HSE06+D3 run on ordered HfS1.5Se0.5 [Pm], free-standing 2D crystal, 1L finished: ⟨dNN⟩ = 2.554 angstrom, z_max − z_min of the atomic positions = 3.031 angstrom, cell parameter a = 3.651 angstrom, unit cell dimension b = 6.321 angstrom
DFT (r2SCAN) run on mitrofanovite Pt3Te4, (11-20) surface, film thickness 6.0 Å finished: ⟨dNN⟩ = 2.595 angstrom, slab thickness between the outermost nuclei = 4.649 angstrom, shortest interatomic distance = 2.579 angstrom
DFT-PBEsol run on FeCoPt [I4mm], (100) surface, film thickness 4.0 Å finished: ⟨dNN⟩ = 2.381 angstrom, slab thickness between the outermost nuclei = 3.151 angstrom, shortest interatomic distance = 2.194 angstrom
hybrid DFT (HSE06) run on VTaO4 [P21/c], (001) surface, 7.5 Å film finished: ⟨dNN⟩ = 1.911 angstrom, slab thickness between the outermost nuclei = 6.597 angstrom, shortest interatomic distance = 1.844 angstrom
DFT-PBEsol run on ordered Sb2Se2.5S0.5, free-standing 2D crystal finished: ⟨dNN⟩ = 2.654 angstrom, z_max − z_min of the atomic positions = 5.935 angstrom, cell parameter a = 3.951 angstrom, unit cell dimension b = 9.907 angstrom, mean shortest distance from S to any other atom = 2.456 angstrom, mean shortest distance from Se to any other atom = 2.709 angstrom
DFT-PBEsol run on CrIr4, film, in (110) orientation,, approx. thickness: 8 Å, orientation: {210} (parent cubic basis), substitution: Au for outermost Ir finished: ⟨dNN⟩ = 2.640 angstrom, z_max − z_min of the atomic positions = 7.776 angstrom, nearest-neighbor distance between a substituted site and the rest of the film = 2.712 angstrom
DFT (r2SCAN) run on Cs2PdS2 [Cmc21], (100) surface, film thickness 5.5 Å finished: ⟨dNN⟩ = 2.743 angstrom, slab thickness between the outermost nuclei = 4.977 angstrom, shortest interatomic distance = 2.152 angstrom
DFT (r2SCAN) run on Sc6RhAs2 [P-62m], (10-10) surface, film thickness 12.7 Å finished: ⟨dNN⟩ = 2.726 angstrom, slab thickness between the outermost nuclei = 11.12 angstrom, shortest interatomic distance = 2.571 angstrom
DFT (r2SCAN) run on Ti2RuB2 [P4/mbm], (100) surface, film thickness 11.6 Å finished: ⟨dNN⟩ = 2.100 angstrom, slab thickness between the outermost nuclei = 10.68 angstrom, shortest interatomic distance = 1.746 angstrom
DFT-PBEsol run on Fe2Pd8Al [C2/m], (001) surface, film thickness 5.8 Å finished: ⟨dNN⟩ = 2.562 angstrom, slab thickness between the outermost nuclei = 4.964 angstrom, shortest interatomic distance = 2.526 angstrom
DFT (r2SCAN) run on TiTa2NbC4 [P4mm], (110) surface, film thickness 6.6 Å finished: ⟨dNN⟩ = 2.136 angstrom, slab thickness between the outermost nuclei = 4.584 angstrom, shortest interatomic distance = 2.074 angstrom
DFT-PBEsol run on Pt3Cu, film, in (110) orientation,, approx. thickness: 10 Å, orientation: {100} (parent cubic basis), substitution: Ni for outermost Pt finished: ⟨dNN⟩ = 2.525 angstrom, z_max − z_min of the atomic positions = 7.298 angstrom, nearest-neighbor distance between a substituted site and the rest of the film = 2.475 angstrom